| Crystal | Space group | Case | Method | Remark | Result |
|---|---|---|---|---|---|
| clean Mo(110) | - | reaction toluidine → C7H8N* + H* (by N-H scission; toluidine = p-toluidine), in-plane cell area 1.12 nm² | rev-vdW-DF2//r2SCAN+rVV10 | r2SCAN+rVV10 missed its lab check on barriers | activation barrier (from the adsorbed state) 0.87 eV; transition-state energy (relative to the separated reactants) -2.36 eV |
| Ta | #229 | [001](100) slip | r²SCAN | not checked against measurements | unstable stacking fault energy (relaxed only along the normal) 2544 mJ/m²; fraction of the slip at the energy's maximum (relaxed only along the normal) 0.5; greatest restoring stress (relaxed only along the normal) 24.85 GPa |
| iron–copper neutral-atom pair in isolation | - | spin treatment: unrestricted, state: lowest found | scalar-relativistic LDA | unlike r2SCAN's | net number of unpaired spins (0.4 Å apart) 1; net number of unpaired spins (1.1 Å apart) 1; net number of unpaired spins (1.2 Å apart) 1; net number of unpaired spins (1.3 Å apart) 3; net number of unpaired spins (1.4 Å apart) 3; net number of unpaired spins (1.5 Å apart) 3 |
| amorphous In-Ga-Zn oxide (In:Ga:Zn = 3:1:1) | - | In atom (bonded to 5 O; 3.54 Å from the defect) at an O vacancy holding two H (charge +2; as one H on metal and a hydroxyl; the missing O was bonded to 3 In; nearest metals In at 1.8 Å, In at 2.5 Å, In at 2.7 Å, Zn at 3.3 Å and In at 3.5 Å) | r²SCAN | not checked against measurements; a learned potential made the glass; without the cell's charged background, about 0.2 eV higher per unit of positive charge; with the core hole its sign may differ | initial-state In 1s binding-energy shift (relative to its element's mean in the defect-free film) 0.00 eV; initial-state In 1s binding-energy shift (relative to the same atom without the defect) -0.17 eV |
| gaseous Zr(NMe2)3(SMe) | - | - | PBE0-D3(BJ) | - | dipole moment 2.61 D; HOMO energy -5.95 eV; calculated HOMO-LUMO gap 5.47 eV; zero-point energy 742.0 kJ/mol; standard entropy at 298 K 612 J/(mol K); harmonic wavenumber of the strongest infrared band 2971 cm-1 |
| gas-phase DEA reaction MnOF + e⁻ → MnF⁻ + O | - | - | CCSD(T)//ωB97X-D3(BJ) | not checked against measurements | thermochemical threshold energy at 0 K 2.75 eV |
| bare InP(110) | - | reaction Si (adatom) + In (top layer) → Si (top layer) + In (adatom) (an adatom's exchange into the top layer), in-plane supercell area 1.47 nm² | r2SCAN+rVV10 | not checked against measurements | reaction energy -1.24 eV |
| O2 adsorbed on α-cristobalite SiO2(101) with 4.9 Si-CH3 per nm² | - | coverage 0.61 per nm², intact | r2SCAN+rVV10 | at best metastable, as a reacted form is lower in r2SCAN+rVV10 | deformation energy of the surface 0.02 eV; deformation energy of the adsorbate 0.00 eV; interaction energy of the deformed adsorbate and surface -0.15 eV; nonlocal dispersion term of the adsorption energy -0.11 eV; zero-point energy change on adsorption 0.02 eV; highest harmonic wavenumber of the adsorbate 1619 cm-1 |
| an isolated pair of neutral He and Al atoms | - | lowest electronic state found, head-on collision, by centre-of-mass energy | scalar-relativistic MP2 | not checked against measurements | distance of closest approach (at 1 eV) 1.723 Å; distance of closest approach (at 3 eV) 1.320 Å; distance of closest approach (at 10 eV) 1.004 Å; distance of closest approach (at 30 eV) 0.764 Å; distance of closest approach (at 100 eV) 0.516 Å; distance of closest approach (at 300 eV) 0.3009 Å |
| gas-phase reaction OCHCHCO → OCCHCO + H | - | - | a collision-limit estimate on PBE0-D3(BJ) with Lindemann falloff | not checked against measurements | log10 of an upper bound on the rate constant in s⁻¹ (300 °C, in 100 Pa of N2) -15.8 |
| 6-atom Mo cluster on the β-Si3N4(10-10) surface with NH2 and NH groups at 4.5 and 4.5 per nm², respectively | - | unreacted adsorbed state | r2SCAN+rVV10 | this method missed its lab check; may include a change of the surface itself; a lower flat form between the capping groups may have been missed | energy of the heaped or upright form less the flat-lying form -3.25 eV |
| the reaction CH3CH(CH3)OH* → CH3CH(CH2)OH* + H* on Co(0001) | - | - | optB88-vdW//rev-vdW-DF2 | the same calculation in rev-vdW-DF2 missed its lab check | activation barrier from the adsorbed reactant 0.96 eV; energy of the transition state relative to the gas-phase reactant 0.18 eV |
| free-standing Hf0.5Zr0.5O2 slab (parent phase: tetragonal P42/nmc, orientation: (112), cation layers: 4) | - | indices based on a 3.6 × 3.6 × 5.2 Å unit cell, layered Hf/Zr ordering, bare surfaces | LDA on r2SCAN+rVV10 geometries | not checked against measurements | energy of the crystal that it was cut from relative to the bulk monoclinic (P21/c) phase 84.7 meV per cation |
| GaInO4Zn | #10 | Co at the Ga position (Co_Ga), Ga and Zn ordered in rows, charge 0, spin 2, about Cs symmetry, nucleus: Ga with 5 O at 1.88 to 2.10 Å, 3.08 Å from the atom with the most spin | DD-PBE0 on HSE06 geometries | the isotropic part lacks core polarization | isotropic ⁶⁹Ga hyperfine coupling a -7.91 MHz; axial ⁶⁹Ga hyperfine coupling b (A∥ = a + 2b) 0.46 MHz |
| CHNHCHC on the (111) surface of nickel | - | - | RPBE//rev-vdW-DF2 | the same calculation in rev-vdW-DF2 missed its lab check | formation energy (against CH4(g), NH3(g) and H2(g)) 5.40 eV |
| amorphous HfO2 with 6.7 OH per nm² | - | reaction HfI4 → HfI3* + I*, 1.19 nm² cell, gas at 10 Pa | transition-state theory on optB88-vdW//r2SCAN+rVV10 | r2SCAN+rVV10 missed its lab check on sticking probabilities; one patch of a glass that a learned potential made | log10 of the rate constant of the reaction from the adsorbed state in s⁻¹ (250 °C) 5.7 |
| monoclinic ZrO2 (P21/c) with uncompensated O vacancies on 1.56% of O sites | - | sharing the in-plane lattice of the polar phase's (001) film at +2% biaxial strain, in the orientation where its own energy is lowest, Zr32O63 computational cell | LDA | not checked against measurements | mean static permittivity (at fixed strain) 19.3; static permittivity normal to the film (at fixed strain, with its long axis in the film's plane and its twofold axis in the film's plane) 22.1; mean optical permittivity 5.49; lowest principal static permittivity (at fixed strain) 16.2; middle principal static permittivity (at fixed strain) 19.6; highest principal static permittivity (at fixed strain) 22.1 |
| Si2W | #139 | W vacancy migration, matrix self-diffusion | optB86b-vdW on r2SCAN geometries | not checked against measurements; a structure wasn't relaxed in its final electronic state; activation energies built on it missed their lab check | migration barrier (within the (001) plane) 6.66 eV; upper bound on the migration barrier (in all three dimensions) 9.53 eV |
| one Ag atom on free-standing monolayer h-BN with a four-atom hole (one N and its three neighbours) whose 6 rim atoms each carry one H | - | - | HSE06+rVV10 on r2SCAN+rVV10 geometries | not checked against measurements | barrier to pass through the sheet from where it lands 1.31 eV |
| non-crystalline In–Ga–Zn oxide with [In]:[Ga]:[Zn] = 2:1:2 | - | O atom (bonded to 2 In, 1 Ga and 1 Zn at 1.87 to 2.26 Å), no defects, quench #3 | HSE06 on r2SCAN geometries | such values missed their lab check; a learned potential made the glass | quadrupole coupling C_Q of ¹⁷O 3.12 MHz |
| layered hexagonal Al0.75Sc0.25N alloyed with B (12.5% of the cation sublattice), flat layers imposed | - | 0 GPa, Al30Sc12B6N48 quasirandom supercell, single configuration | PBEsol | the same calculation in HSE06 missed its lab check | calculated band gap (counting any defect levels) 1.59 eV |
| *TaCl2 → *TaCl + *Cl on Al3Ta(110) (Al-terminated) | - | - | rev-vdW-DF2 | this method missed its lab check | activation barrier from the adsorbed reactant 0.68 eV |
| gas-phase dissociative ionization e⁻ + Ir(NMe2)3 → Ir(NMe2)2 + NMe2⁺ + 2 e⁻ | - | - | ωB97M-V//ωB97X-D3(BJ) | not checked against measurements; a ground state's spin is unsure; the ion is taken intact, though it has a lower isomer | thermochemical threshold energy at 0 K 11.71 eV |
| hydroxyl-terminated α-Al2O3(0001) at a bridging OH coverage of 15.3 nm⁻² | - | Cl atom (in Cl2Ti; bonded to Ti; one of 2 alike) of the adsorbed product of the step O-H* + O-TiCl3* → (O)2TiCl2* + HCl (earlier: TiCl4 binds at O-H and loses Cl as HCl), adsorbed at an areal density of 0.73/nm² | HSE06 ΔSCF on r2SCAN+rVV10 geometries | not checked against measurements; the product may have lower forms | core-level Cl 2p3/2 binding-energy shift (relative to Cl bonded to Ti in gaseous TiCl4) -3.69 eV |
| intermediate of the gas-phase ligand exchange Ti(N(CH3)2)4 + AlH3 → TiH(N(CH3)2)3 + AlH2(N(CH3)2) | - | singlet spin state, old bonds retained alongside the new | PBE0-D3(BJ)//ωB97X-D3(BJ) | not checked against measurements | enthalpy at 298 K relative to the separated reactants -142.2 kJ/mol |
| zinc-blende AsIn | - | - | r2SCAN + Boltzmann transport (3- and 4-phonon and isotope scattering) | the host's gap nearly or wholly closes in this functional; only informally compared with measurements | lattice thermal conductivity at 300 K (free paths limited by boundaries to 20 nm) 3.37 W/(m K); lattice thermal conductivity at 300 K (free paths limited by boundaries to 100 nm) 7.71 W/(m K); lattice thermal conductivity at 300 K (free paths limited by boundaries to 1000 nm) 16.3 W/(m K) |
| bare W(110) | - | I atom (bonded to Hf, and to W of the surface; one of 2 alike) of intact adsorbed HfI4, coverage 0.88 per nm² | r2SCAN ΔSCF on r2SCAN+rVV10 geometries | not checked against measurements; partly dissociated, with a bond stretched by over 18% | core-level I 3d5/2 binding-energy shift (relative to I bonded to Hf in gaseous HfI4, after adding the adsorbate-free surface's work function) -1.42 eV; initial-state part of the I 3d5/2 shift (relative to I bonded to Hf in gaseous HfI4, after adding the adsorbate-free surface's work function) 0.86 eV; final-state (screening) part of the I 3d5/2 shift (relative to I bonded to Hf in gaseous HfI4, after adding the adsorbate-free surface's work function) -2.28 eV |
| reaction cyclo[CCHCHCHCHCH]* → CHCHCHCHCHC* on Si-terminated C49-TiSi2(021) (axes a < c < b) | - | - | rev-vdW-DF2 | - | C-C distance in the transition state (breaking bond) 2.15 Å; magnitude of the transition state's imaginary frequency (rigid slab) 245 cm-1; net Bader charge on the adsorbate in the transition state -2.42 e; zero-point correction to the forward barrier -0.14 eV |
| gas-phase reaction VO(OiPr)3 + NH3 → VO(NH2)(OiPr)2 + iPrOH | - | - | ωB97M(2)//PBE0-D3(BJ) | not checked against measurements; the barrier from the reactants' complex may be much higher | activation enthalpy at 298 K (one step, from separated reactants) 76.0 kJ/mol |
| silicon (001)-2x1 passivated with chlorine except at the sites involved | - | reaction SiH3Cl(g) → SiH3* + Cl* (dissociative adsorption) at the two atoms of one dimer (bare Si and bare Si), A_cell = 2.36 nm² | RPBE//r2SCAN+rVV10 | r2SCAN+rVV10 missed its lab check on barriers | activation barrier (from the adsorbed state) 0.22 eV; transition-state energy (relative to the separated reactants) 0.22 eV; reverse barrier 1.71 eV |
| Ru(Me-amd)(CO) adsorbed on Ru/Si-terminated CsCl-type RuSi(110) | - | Me-amd: N,N'-dimethylacetamidinate | optB88-vdW//rev-vdW-DF2 | the same calculation in rev-vdW-DF2 missed its lab check | formation energy (against Ru(s), CH4(g), NH3(g), H2O(g) and H2(g)) 4.80 eV |
| non-crystalline In–Ga–Zn oxide with [In]:[Ga]:[Zn] = 1:3:6 | - | Zn atom (bonded to 4 O; 3.31 Å from the defect) at interstitial H (charge -1; as a hydroxyl; nearest metals Zn at 2.5 Å, Ga at 2.5 Å, In at 2.6 Å, Zn at 2.6 Å and Zn at 2.9 Å) | LAK on r2SCAN geometries | such values missed their lab check; a learned potential made the glass; metals trap two of the electrons, and in HSE06 such forms are almost never as stable as charge +1; includes a lasting rearrangement of the glass | quadrupole coupling C_Q of ⁶⁷Zn 32.8 MHz |